Calculated properties

Within HSE06-D3(BJ)//r2SCAN+rVV10, the reaction Hf(C2H5)* + F* + C2H6(g) → Hf(C2H5)2* + HF(g) at a top Hf atom (originally bonded to 6 F) on (-111) facet of HfF4 (lateral cell area of 1.78 nm²) (remark: not checked against measurements) is found to have a reaction energy of the ligand's uptake of 2.32 eV. Palladium diffusing by the vacancy mechanism in W2C (tungsten carbide) (P-31m) (occupying the W lattice site, associated with a missing W atom) was studied in PBEsol on r2SCAN geometries (remark: not checked against measurements), where its solute–vacancy binding enthalpy at 0 K (positive when the pair is bound) equals 0.28 eV. Within RPBE on r2SCAN geometries, niobium diffusing by the vacancy mechanism in Ru-Ti compound RuTi (Pm-3m) (occupying the Ru lattice site, associated with a missing Ru atom) (remark: the same calculation in r2SCAN missed its lab check; a structure wasn't relaxed in its final electronic state; an upper bound) is found to have a diffusion activation energy at constant vacancy concentration of 3.89 eV. A neutral Te atom on As's site in clean (110) surface of GaAs (1.35 nm² slab cell) was studied in rev-vdW-DF2//r2SCAN+rVV10 (remark: r2SCAN+rVV10 missed its lab check; may include the trapping of the dopant's carrier), where its E(top layer) − E(layer 6) equals -0.98 eV, its 6th-to-2nd-layer segregation energy, negative when segregation is favoured equals -0.39 eV, its subsurface segregation energy from layer 6 to layer 3, negative if favored equals -0.33 eV and its segregation energy from the sixth to the fourth atomic layer, negative if favourable equals -0.18 eV. The lithium interstitial adjacent to a nitrogen dopant on an oxygen site in quartz (SiO2) (P3221) (overall spin moment 1 μB when the defect charge is +1, 0 μB when it is 0) was studied in r2SCAN (remark: such values missed their lab check), where its Franck–Condon relaxation energy in charge state +1 after a vertical transition from charge state 0 equals 1.20 eV, its Huang–Rhys factor in charge state +1, starting from the geometry of charge state 0 equals 22, its ħω_eff, charge state q = +1, along the +1/0 configuration coordinate equals 45 meV, its Franck–Condon relaxation energy in charge state 0 after a vertical transition from charge state +1 equals 1.33 eV, its Huang–Rhys factor in charge state 0, starting from the geometry of charge state +1 equals 22 and its ħω_eff, charge state q = 0, along the +1/0 configuration coordinate equals 51 meV. Within r2SCAN, Ru on Cd's site in zinc-blende CdTe (F-43m) (net spin 3 μB at charge +1 and 4 μB at charge 0, in a metastable form at charge +1) (remark: a lower electronic state was found; such values missed their lab check) is found to have a ħω_eff, charge state q = +1, along the +1/0 configuration coordinate of 6 meV, a Franck–Condon relaxation energy in charge state 0 after a vertical transition from charge state +1 of 0.23 eV, a Huang–Rhys factor in charge state 0, starting from the geometry of charge state +1 of 28, a ħω_eff, charge state q = 0, along the +1/0 configuration coordinate of 7 meV and an emission linewidth at 0 K for electron capture by the +1 charge state of 0.12 eV. Within DD-r2SCAN, a lutetium dopant on a hafnium site adjacent to a fluorine dopant on an oxygen site in monoclinic HfO2 (oxygen site having 3 hafnium neighbours, mean distance 2.08 Å, excess of spin-up over spin-down worth 0 μB at charge 0 and 1 μB at charge -1) (remark: depends on the cell's size; such values missed their lab check) is found to have a vertical optical ionization energy, electron to the conduction band, initial charge state -1 of 1.54 eV. Within r2SCAN, an O atom (neighbours Ga at 1.84 Å (which has 4 O), Ga at 1.93 Å (5 O), Zn at 2.12 Å (3 O), Zn at 2.23 Å (4 O); 2.57 Å from the defect) at interstitial H (charge -1; as H on metal; nearest metals Zn at 1.7 Å, Zn at 1.7 Å, Zn at 2.8 Å, Zn at 3.1 Å and Ga at 3.2 Å) in amorphous gallium-zinc oxide (1:1 Ga:Zn) (remark: such values missed their lab check; a learned potential made the glass; usually not the lowest form at this charge) is found to have a ¹⁷O quadrupole coupling constant (C_Q) of 3.85 MHz and a quadrupolar asymmetry parameter ηQ of 0.79. An N atom (in C10H29N5Ta; bonded to 2 C and Ta, and to Si of the surface; N-C 1.50 to 1.51 Å, N-Ta 2.25 Å, N-surface Si 1.84 Å) of reacted Ta(NMe2)5 (split into C8H23N4Ta (on N and Si), H (on N) and C2H6N (on Si)) on bare β-Si3N4 (0001) surface (coverage = 0.67/nm2) was studied in r2SCAN ΔSCF on r2SCAN+rVV10 geometries (remark: not checked against measurements; the surface is metastable, as it has a lower form; other products may be lower), where its nitrogen 1s core-level binding-energy shift relative to N bonded to 2 C and Ta in gaseous Ta[N(CH3)2]5, mean of 5 atoms of this kind equals 2.24 eV, its initial-state N 1s chemical shift relative to N bonded to 2 C and Ta in gaseous PDMAT, averaged over 5 such sites equals 3.25 eV and its ΔBE_FS(N 1s) vs. N bonded to 2 C and Ta in gas-phase Ta(N(CH3)2)5, averaged over 5 such atoms equals -1.01 eV. Within r2SCAN, a single H substituting for one O in amorphous In–La oxide of composition In:La = 5:1 (avg. over sites) (remark: a learned potential made the glass; not checked against measurements; leaves out levels buried in the valence band, so may be too shallow; some of its traps are shallow in r2SCAN, and may ionise in a larger cell) is found to have a filled KS defect level referenced to the conduction-band minimum, charge -1 of -0.40 eV. The lithium interstitial adjacent to a substitutional platinum impurity in diamond cubic Si (Fd-3m) (charge 0, spin 1/2, about C1 symmetry, nucleus: Si with 1 Pt at 2.34 Å, 3 Si at 2.37 to 2.38 Å and 1 Li at 2.66 Å, 2.34 Å from the atom with the most spin) was studied in DD-PBE0 on HSE06 geometries (remark: the ground state is unsure; rough, as it's sensitive to the k-mesh; the isotropic part lacks core polarization), where its isotropic ²⁹Si hyperfine parameter A_iso equals 18.5 MHz and its anisotropic part b of the silicon-29 hyperfine interaction (where A∥ = a + 2b) equals 0.92 MHz. Within PBEsol, the band of the rock of CH3 bonded to Si (mixed with the bend of OH bonded to two Al; the highest in wavenumber of 3 such; 3 modes per cell) at the reacting site before the step O-SiMe3* + AlMe3 → O-AlMe2* + SiMe4 (earlier: SiMe3(NMe2) binds at O-H and loses NMe2 as HNMe2) on hydroxylated α-Al2O3(0001) slab bearing 15.3 bridging OH per square nanometer of surface (lateral cell size 1.4 nm²) (remark: such values missed their lab check in r2SCAN+rVV10) is found to have a harmonic freq. (intensity-weighted avg.) of 810 cm⁻¹. Within dielectric-dependent range-separated hybrid r2SCAN, Se adsorbed on free-standing monolayer 1T-ZrSe2 (remark: a charge is only barely stable; such values missed their lab check) is found to have a trap level Et − Ev (0/2+) of 0.12 eV, a trap depth Ec − Et (0/2+) of 1.70 eV and an ε(+2/0) − E_vac of -6.37 eV. Within DD-PBE0 on HSE06 geometries, the molybdenum interstitial in wurtzite GaN (P63mc) (charge +2, spin 1, about Cs symmetry, nucleus: Ga with 3 N at 1.81 to 2.07 Å, 1 Mo at 2.31 Å and 1 Ga at 2.73 Å, 2.31 Å from the atom with the most spin) (remark: the isotropic part lacks core polarization) is found to have an A_iso(⁶⁹Ga) of -109 MHz and an axial hyperfine coupling constant b of ⁶⁹Ga (with A∥ = a + 2b) of -1.35 MHz. A platinum dopant on a germanium site in cristobalite-like GeSe2 (I-42d) was studied in r2SCAN+rVV10 with HSE06 band edges (remark: spin-orbit coupling matters here, and is left out; less sure for a partly filled d or f shell), where its trap level Et − Ev (2-/-) equals 1.74 eV, its trap depth Ec − Et (2-/-) equals 0.64 eV, its trap level Et − Ev (3-/2-) equals 2.07 eV and its trap depth Ec − Et (3-/2-) equals 0.30 eV. A rhenium dopant on a silicon site in Pd2Si (palladium silicide) (P-62m) (lowest-energy inequivalent site) was studied in RPBE on r2SCAN geometries (remark: not checked against measurements), where its dissolution energy of Re with elemental bulk Re and Si as reference states equals 4.06 eV. An O atom (bonded to 1 In, 1 Ga and 1 Zn; 2.91 Å from the defect) at an O vacancy holding one H (charge -1; as H on metal; the missing O was bonded to 1 In, 1 Ga and 1 Zn; nearest metals Ga at 1.7 Å, In at 2.2 Å, Zn at 2.4 Å, Zn at 3.1 Å and Zn at 3.2 Å) in amorphous mixed oxide of indium, gallium and zinc in the atomic proportions 1:1:2 was studied in HSE06 on r2SCAN geometries (remark: such values missed their lab check; a learned potential made the glass; it may ionize in a larger cell; metals trap two of the electrons, and in HSE06 such forms are almost never as stable as charge +1), where its ¹⁷O quadrupole coupling constant (C_Q) equals 5.78 MHz. the reaction MoH2Cp2(g) + 6 O3(g) → Mo(s) + 8 CO2(g) + 2 CO(g) + 6 H2(g) was studied in ωB97M(2) with measured sublimation enthalpies (remark: the same calculation in ωB97M-V missed its lab check), where its ΔH_rxn(298 K) equals -47.91 eV. Within harmonic transition-state theory on RPBE//rev-vdW-DF2, the reaction Ru(C2H5)Cp(CO)2* → Ru(C2H4)Cp(CO)2* + H* on Ru(0001) precovered with 5.0 O per nm² (simulation cell of 1.59 nm² in the surface plane) (remark: may be too fast, as any rise to the separated fragments isn't counted; the reactant is unbound in this method, so this means little) is found to have a log₁₀ of the forward rate constant kf (s⁻¹) at 200 °C of 0.5 and a log₁₀ of the forward rate constant kf (s⁻¹) at 300 °C of 2.5. a single F adatom on bare rutile TiO2(110) was studied in HSE06+D3(BJ)//r2SCAN+rVV10 (remark: not checked against measurements; the program warned about an electronic state; may depend on the cell and k-mesh; depends on the slab's thickness), where its energy of adsorption from the free atom (negative for stable adsorption) equals -1.564 eV. Within LAK on r2SCAN geometries, an In atom (neighbours O at 2.08, 2.08 and 2.20 Å; nearest metal Zn at 3.04 Å; 4.01 Å from the defect) with the most spin in its sphere at an O vacancy holding one H (charge 0; as H on metal; the missing O was bonded to 2 Ga and 1 Zn; nearest metals Zn at 1.8 Å, Ga at 2.0 Å, Ga at 2.8 Å, Ga at 3.7 Å and Ga at 4.0 Å) in amorphous InGaZnO4 of low density (5.24 g/cm³) (remark: a learned potential made the glass; this form is never the stable one in HSE06) is found to have an integrated s spin density within the atom's PAW sphere of 0.207 electrons, a p-orbital spin population in the atom's PAW sphere of 0.088 electrons and a nd↑ − nd↓ in the atom's PAW sphere of -0.007 electrons. Within transition-state theory on PBEsol with r2SCAN+rVV10's prefactor, a single aluminum adatom at an A-type step, with its square microfacet, on Os(0001) (remark: the same calculation in r2SCAN+rVV10 missed its lab check on barriers) is found to have a jump rate per path over the step edge to the lower terrace at 25 °C of 6.9e+09 s⁻¹, a jump rate per path over the step edge to the lower terrace at 100 °C of 2.5e+10 s⁻¹ and a jump rate per path over the step edge to the lower terrace at 250 °C of 1.1e+11 s⁻¹. Within PBEsol, Mg/Nb-substituted BaTiO3 in the perovskite structure (1 Ti-site Mg and 2 Ti-site Nb per 8 f.u.) (lowest-energy config. found, stress = 0, SG Cm, pseudocubic a ≤ b ≤ c) (remark: not checked against measurements; the cell is polar, so this may be a frozen ferroelectric's response; includes local shifts around the defects) is found to have a P_ion (formal charges) of 16.8 μC cm⁻². Within PBE0-D3(BJ)/SMD//B3LYP-D4, H3PO4-promoted aqueous Ge-Ge hydrolysis in germanium modeled as the GeH(GeH3)2-GeH3 cluster (reactants plus 3 explicit H2O, etchant conc. 1 M, direct non-adduct route) (remark: this method missed its lab check; in ωB97M-V/SMD it lies below a neighboring minimum, so is no barrier from that side) is found to have a TS2 free energy referenced to the free reactants (H-transfer step, T = 25 °C) of 154.7 kJ/mol.